First-principles data

Calculations on C1 Hf1 Si1 Sn1 [R3m, No. 160] (on the lattice of GeSiCSn) with DFT (PBEsol) yield a density of states within about 0.2 eV of the Fermi level of 1.092 states/eV per atom and a mean Fermi velocity of 2.173 10⁵ m/s.